Calculated properties

Within DFT (r2SCAN), NaNb4O5F (space group P4/mmm) is found to have a calculated density of 5.767 g/cm3, a mean distance to the closest neighbouring atom of 2.158 Å, a lattice parameter a of 4.154 Å, a lattice parameter c of 8.237 Å and a mean distance between the sodium site and the 12 closest atoms of 2.904 Å. Experiment gives Fe (Fm-3m) a density of 7.65 g/cm³ (γ, fcc, high-temperature phase) and a = 3.647 Å (γ (fcc), above 912 °C). fcc Fe was studied in DFT (PBE) (remark: not the ground state), where its calculated density equals 8.804 g/cm3, its mean distance to the closest neighbouring atom equals 2.460 Å, its lattice parameter a equals 3.480 Å and its mean distance between the iron site and the 12 closest atoms equals 2.460 Å. Within DFT (PBEsol), Ru4PtNi3 (space group P4/mmm) is found to have a calculated density of 12.88 g/cm3, a mean distance to the closest neighbouring atom of 2.564 Å, a lattice parameter a of 3.666 Å, a lattice parameter c of 7.440 Å and a mean distance between the ruthenium site and the 12 closest atoms of 2.605 Å. Within DFT (PBEsol), Ba3Sc2O6 (space group I4/mmm) is found to have a calculated density of 5.503 g/cm3, a mean distance to the closest neighbouring atom of 2.198 Å, a lattice parameter a of 4.122 Å, a lattice parameter c of 21.23 Å and a mean distance between the scandium site and the 5 closest atoms of 2.064 Å. CoPtCu (space group P3m1) was studied in DFT (PBEsol), where its calculated density equals 13.95 g/cm3, its mean distance to the closest neighbouring atom equals 2.524 Å, its lattice parameter a equals 2.640 Å, its lattice parameter c equals 6.263 Å and its mean distance between the platinum site and the 12 closest atoms equals 2.637 Å. Within PBE+D3(BJ), SnZrGe2S8 (space group Pmm2) is found to have a calculated density of 3.965 g/cm3, a mean distance to the closest neighbouring atom of 2.424 Å, a lattice parameter a of 3.516 Å, a unit-cell edge length b of 5.015 Å, a lattice parameter c of 14.53 Å and a first-shell ⟨d⟩ at the S site of 2.474 Å. Experimentally, LiTaO3 (R3c) has a density of 7450 kg/m³, or 7.45 g/cm³ (single crystal, trigonal 3m) and a = 5.155, c = 13.784 Å (undoped, melt Li/Ta 0.951, powder X-ray diffraction). Within DFT (PBE), ferroelectric LiTaO3 (space group R3c) (started as R3c) is found to have a calculated density of 7.225 g/cm3, a mean distance to the closest neighbouring atom of 1.956 Å, a lattice parameter a of 5.193 Å, a lattice parameter c of 13.93 Å and a smallest separation between any tantalum atom and another atom of 1.929 Å. L12 AuAg3 was studied in DFT (PBEsol), where its calculated density equals 12.97 g/cm3, its mean distance to the closest neighbouring atom equals 2.867 Å, its lattice parameter a equals 4.055 Å and its mean distance between the gold site and the 12 closest atoms equals 2.867 Å.